Calculated properties

Within r²SCAN, LaNi2GeAs (P4/nmm) is found to have a theoretical energy band gap of 0.00 eV.
YTa2Pd9 (#123) was studied in r²SCAN, where its ρλ along the worst axis equals 36.9 ×10⁻¹⁶ Ω m² and its spin polarization P of the electric current equals 21 %.
Within r²SCAN, Sc2VAl3 (R-3m) is found to have a L* of 79, a color coordinate a* of -3, a color parameter b* of 2 and a CIELAB chroma of 3.
EuCdB5O10 (#14) was studied in r²SCAN, where its n-type DOS effective mass equals 11 m_e, its effective density of states in the conduction band at 300 K equals 9.6e+20 cm^-3, its splitting between the lowest CB and the next like-spin CB equals 0.00 eV, its energy of the opposite-spin conduction band minimum above the CBM equals 3.97 eV, its hole effective mass mh* equals 16 m_e and its hole DOS mass mdh equals 12 m_e.